Computed values

Compound & Space group & Case & Method & Remark & Atomic volume [Å3/atom] \\
\hline
Zr3W3C5 & Cm & +2% biaxial strain in the (001) plane & PET-MAD-S 1.6 (machine-learned potential) & - & 12.9 \\
HfZrSbAs & P63mc & - & mBEEF & - & 21.4 \\
Zr3IrPdIn3 & P-6 & - & DFT (PBEsol) & - & 19.9 \\
Cs2AgCuTe2 & P-6m2 & - & r2SCAN meta-GGA & - & 36.0 \\
C2F6Se & P21/m & - & HSE06+D3 & doubtful: two programs disagree under rev-vdW-DF2 & 15.0 \\
SrLu2HfO6 & R-3 & +2% biaxial strain in the (0001) plane & HSE06 hybrid DFT & - & 15.4 \\
Ti2InAl & P4/mmm & - & AM05 & - & 17.1 \\
C8H7ClO2Ru & P-1 & at 2 GPa & rVV10 & - & 10.2 \\
TiAgPtAl & I-4m2 & - & HSE06 hybrid DFT & - & 15.6 \\
GeSi8C & Cm & - & GFN1-xTB (tight binding) & - & 19.6 \\
Ir3Al & I4/mcm & at 5 GPa & DFT (PBEsol) & - & 13.7 \\
Mg2Zn3SSe4 & R3m & -1.5% biaxial strain in the (10-10) plane & r2SCAN meta-GGA & - & 23.0 \\